Calculated properties

formula	system	theory	remark	¹⁷O NMR quadrupolar coupling parameter C_Q [MHz]
amorphous In-Ga-Zn oxide (In:Ga:Zn = 2:2:1)	O atom (bonded to 2 In and 1 Ga at 1.83 to 2.12 Å), defect-free, quenched sample 4	HSE06 on r²SCAN geometries	such values missed their lab check; a learned potential made the glass	6.29